Compound	Case	Method	Remark	Result
bare C54-TiSi2(001)	Si atom (bonded to 3 H and N; one of 2 alike) of intact adsorbed trisilylamine, coverage 0.64 per nm²	r2SCAN+rVV10	the thin slab distorts; the surface is metastable, as it has a lower form; at best metastable, as a reacted form is lower; a bond of the surface opens	shortest bond length Si-H 1.48 Å; longest bond length Si-H 1.54 Å; bond length Si-N 1.72 Å; height above the adsorbate-free surface's top heavy atom 3.1 Å
am-In$_2$O$_3$	In atom (bonded to 5 O at 2.02 to 2.49 Å), pristine structure from quench run 1	DFT (r2SCAN)	such values missed their lab check, which had only other elements; a learned potential made the glass	quadrupole coupling C_Q of ¹¹⁵In -231 MHz; field-gradient asymmetry η 0.67
amorphous HfO2 with 6.7 OH per nm²	reaction O-[C3H9Si]* + HfCl4 → O-HfCl3* + [C3H9Si]Cl at a full inhibitor layer of (dimethylamino)trimethylsilane (bound by SiMe3(NMe2) + H* → SiC3H9* + C2H7N; 2.5 per nm²), 1.19 nm² cell, gas at 10 Pa	transition-state theory on ωB97M-V//r2SCAN+rVV10	not checked against measurements; one patch of a glass that a learned potential made; with estimated vibrations	log10 of the net rate per site in s⁻¹, ignoring competing reactions (150 °C) -0.9; log10 of the net rate per site in s⁻¹, ignoring competing reactions (250 °C) 1.7; log10 of the net rate per site in s⁻¹, ignoring competing reactions (350 °C) 1.6
gaseous CuH2	name: copper dihydride	ωB97M-V//ωB97X-D3(BJ)	not checked against measurements	anion vertical detachment energy 2.70 eV
wurtzite AlN with 4.17% Cr on the cation sublattice	zero stress, single Al$_{46}$Cr$_2$N$_{48}$ SQS, homogeneous polarization switching via the nonpolar h-BN-like phase	r2SCAN+rVV10	not checked against measurements	switching barrier 191.3 meV per formula unit; energy of the reversed state relative to the start, with the dopants left in place 0.0 meV per formula unit; spontaneous polarization (half the charge switched along c) 132.7 μC/cm²
dissociation of gaseous Si(SiH$_3$)Cl into SiCl and SiH$_3$	-	ωB97M-V//ωB97X-D3(BJ)	not checked against measurements	bond dissociation energy at 0 K 2.47 eV
pristine NiAl (110) facet	Al atom (bonded to O and 2 C, and to Ni of the surface) of intact adsorbed AlMe2(OiPr), adsorbate coverage of 1.08 per nm²	r2SCAN on r2SCAN+rVV10 geometries	-	Bader charge of Al (ground state) 2.23 e; Bader charge of Al (with the core hole, counting its charge) 1.82 e; adsorbate's gain of Bader electrons with the core hole (which overstates the charge transfer) 1.03
gas-phase dissociative electron attachment e⁻ + GaMe2(NMe2) → GaMe(NMe2)⁻ + CH3	-	B2GP-PLYP-D3(BJ)//ωB97X-D3(BJ)	not checked against measurements	thermochemical threshold energy at 0 K 2.03 eV
reaction Ti(N(CH3)2)2Cl2* + Al(N(CH3)2)2* → Al(N(CH3)2)2Cl* + Ti(N(CH3)2)2Cl* on Al-terminated Al3Ti(110)	-	harmonic transition-state theory on optB88-vdW//rev-vdW-DF2	the same calculation in rev-vdW-DF2 missed its lab check on barriers	log10 of the forward rate constant in s⁻¹ (200 °C, per site at unit coverages) 3.6; log10 of the forward rate constant in s⁻¹ (300 °C, per site at unit coverages) 5.3; log10 of the forward rate constant in s⁻¹ (400 °C, per site at unit coverages) 6.4; log10 of the backward rate constant in s⁻¹ (300 °C, per site at unit coverages) 2.5
the gas-phase dissociation ZnMe(nBu) → ZnMe + nBu	-	r2SCAN-D4//ωB97X-D3(BJ)	not checked against measurements	bond dissociation energy at 0 K 2.70 eV
amorphous InGaZnO_x (In/Ga/Zn molar ratio 2/1/2)	Zn atom (bonded to 3 O; 3.65 Å from the defect) at interstitial H (charge +1; as a hydroxyl; nearest metals In at 2.6 Å, Zn at 2.7 Å, In at 2.7 Å, In at 2.7 Å and In at 2.8 Å)	HSE06 on r2SCAN geometries	such values missed their lab check; a learned potential made the glass	quadrupole coupling C_Q of ⁶⁷Zn 55.7 MHz
breakdown of Zn(C$_2$H$_5$)$_2$* into Zn(C$_2$H$_5$)* and C$_2$H$_5$* on an Mo(110) surface carrying a preadsorbed F layer of 10.7 atoms per nm²	in-plane cell area 1.12 nm²	r2SCAN+rVV10//rev-vdW-DF2	the same calculation in rev-vdW-DF2 missed its lab check on clean surfaces' barriers; the layer has a lower arrangement that the search missed; the layer rearranges into a higher form than its reference, and a lower one may exist; no saddle, as the path falls straight to the products	energy of the proposed path's top relative to the gas-phase reactant -1.64 eV